| formula | symmetry | system | theory | quadrupole splitting (QS) at the Au site [mm/s] |
|---|---|---|---|---|
| Zr6AuIn | No. 200 | Au-197 Moessbauer spectrometry | r²SCAN | 0.00 |
| NbCo4Au | No. 216 | Au-197 Moessbauer spectrometry | r²SCAN | 0.00 |
| AuGaSn | No. 216 | Au-197 Moessbauer spectrometry | r²SCAN | 0.00 |
| ErCu4Au | No. 216 | Au-197 Moessbauer spectrometry | r²SCAN | 0.00 |
| Y12Ni6Au | No. 204 | Au-197 Moessbauer spectrometry | r²SCAN | 0.00 |
| AuIr5S8 | No. 216 | Au-197 Moessbauer spectrometry | r²SCAN | 0.00 |
| Ba4AuSe3 | No. 221 | Au-197 Moessbauer spectrometry | r2SCAN+rVV10 | 0.00 |
| Ta6NiAu | Pm-3 | 197Au Mössbauer spectrum | r²SCAN | 0.00 |
| Sc2NiAu | No. 225 | Au-197 Moessbauer spectrometry | r²SCAN | 0.00 |
| Sc2PtAu | No. 225 | Au-197 Moessbauer spectrometry | r²SCAN | 0.00 |
| ScNiAuIn | No. 216 | Au-197 Moessbauer spectrometry | r²SCAN | 0.00 |
| CaAgAuIn | F-43m | 197Au Mössbauer spectrum | r²SCAN | 0.00 |
| MgRhAuZn | F-43m | 197Au Mössbauer spectrum | r²SCAN | 0.00 |